Computed values

Formula; System; Method; Calculated band gap [eV]
cubic MgZrF₆; at p = 5 GPa; GLLB-SC; 11.56